First-principles data

At the PBEsol ΔSCF on r2SCAN+rVV10 geometries level, a surface Hf atom (bonded to 6 O, and to O of the adsorbate; 3.7 Å below the adsorbate-free surface's top heavy atom) beside reacted HCHO (turned into CH3O2 (with OH from the slab, on Hf)) on a-HfO₂ (6.7 OH/nm²) (coverage 0.84 per nm²) (remark: its lab check passed, but had no case like this; one small patch, and a learned potential made the glass; other products may be lower; less sure for a transition metal in a compound) shows a Hf 4f7/2 BE shift from the substrate signal of 0.48 eV.
According to r2SCAN ΔSCF on r2SCAN+rVV10 geometries, a Hf atom (bonded to 4 Br, and to 2 O of the surface) of intact adsorbed HfBr4 on amorphous SiO2 with 4.1 Si-CH3 per nm² (coverage 0.69 per nm²) (remark: not checked against measurements; one small patch, and a learned potential made the glass; less sure for a transition metal in a compound) has a Hf 4f7/2 chemical shift referenced to the hafnium atom bonded to 4 Br in the free HfBr₄ molecule of -1.82 eV, a Hf 4f7/2 XPS shift due to initial-state effects, relative to Hf with 4 bonded Br neighbors in HfBr₄ vapor of -1.11 eV and an electronic relaxation part of the hafnium 4f7/2 XPS shift, referenced to Hf attached to 4 Br in HfBr₄ vapour of -0.71 eV.
According to PBEsol ΔSCF on r2SCAN+rVV10 geometries, a Hf atom (in BCl2H5HfN3; bonded to 3 N, and to 4 N of the surface) of the adsorbed product of the step Hf-N-H* + BCl3 → Hf-N-BCl2* + HCl (earlier: HfCl4 binds at N-H and loses Cl as HCl, then NH3 replaces the grafted group's Cl with NH2, releasing HCl (three times)) on (0001) surface of β-Si₃N₄ with NH₂ and NH coverages of 6.0 and 6.0 nm⁻² (coverage 0.67 per nm²) (remark: not checked against measurements; the product may have lower forms; less sure for a transition metal in a compound) has a Hf 4f7/2 chemical shift referenced to the hafnium atom bonded to 4 Cl in the free HfCl₄ molecule of -4.81 eV.
According to HSE06 ΔSCF on r2SCAN+rVV10 geometries, a Hf atom (in Cl3Hf; bonded to 3 Cl, and to 3 S of the surface) of the adsorbed product of the step S-H* + HfCl4 → S-HfCl3* + HCl on zinc-blende ZnS(110), with one H2S for each top Zn, a third of them split into SH and H (coverage 0.82 per nm²) (remark: not checked against measurements; the surface is metastable, as it has a lower form; the product may have lower forms; less sure, as electrons probably drifted into a level that the hole pulls down; less sure for a transition metal in a compound) has a Hf 4f7/2 chemical shift referenced to the hafnium atom bonded to 4 Cl in the free HfCl₄ molecule of -2.33 eV.
At the PBEsol ΔSCF on r2SCAN+rVV10 geometries level, a Hf atom (bonded to 4 Cl, and to 3 O of the surface) of intact adsorbed HfCl4 on amorphous Al2O3 with 7.2 OH per nm² (coverage 0.90 per nm²) (remark: not checked against measurements; one small patch, and a learned potential made the glass; the surface is metastable, as it has a lower form; a bond of the surface opens; less sure for a transition metal in a compound) shows a Hf 4f7/2 chemical shift referenced to the hafnium atom bonded to 4 Cl in the free HfCl₄ molecule of -1.95 eV.
According to r2SCAN ΔSCF on r2SCAN+rVV10 geometries, a Hf atom (bonded to 4 N, and to O of the surface) of intact adsorbed Hf(NMe2)4 on Ru(0001) with one hcp-bound O atom per four top-layer Ru atoms (2×2 periodicity) (coverage 0.99 per nm²) (remark: not checked against measurements; less sure for a transition metal in a compound) has a core-level Hf 4f7/2 binding-energy shift (relative to Hf bonded to 4 N in gaseous Hf(NMe2)4, after adding the adsorbate-free surface's work function) of 0.32 eV, an initial-state part of the Hf 4f7/2 shift (relative to Hf bonded to 4 N in gaseous Hf(NMe2)4, after adding the adsorbate-free surface's work function) of 2.32 eV and a final-state (screening) part of the Hf 4f7/2 shift (relative to Hf bonded to 4 N in gaseous Hf(NMe2)4, after adding the adsorbate-free surface's work function) of -2.00 eV.
At the RPBE ΔSCF on r2SCAN+rVV10 geometries level, a Hf atom (in C10H9ClHf; bonded to 10 C and Cl, and to 3 W of the surface) of reacted HfCp2Cl2 (split into C10H9ClHf (on W), H (on W) and Cl (on W)) on clean W(110) (coverage 0.88 per nm²) (remark: not checked against measurements; other products may be lower; less sure for a transition metal in a compound) shows a core-level Hf 4f7/2 binding-energy shift (relative to Hf bonded to 2 Cl and 10 C in gaseous HfCp2Cl2, after adding the adsorbate-free surface's work function) of -1.89 eV.